First-principles data

Within PET-MAD-S 1.6+D3(BJ) (machine-learned potential), ZnHg2Te3 in Cmc21 is found to have a softest optical mode frequency at q = 0 (negative if unstable) of 23.99 cm^-1.

Within HSE06 hybrid DFT, Ta2Si in I4/mcm (-1.6% uniaxial strain along [100]) is found to have a calculated band-gap energy of 0.0 eV. Experiment gives unstrained Ta2Si (I4/mcm) a band gap of 0 eV (metallic, no gap).